First-principles data

We ran HSE06+D3(BJ) on rhombohedral In3Te4 in R-3m, #166 (+1.5% uniaxial strain along [0001]) and found that its volume per atom is 29 Å³ per atom.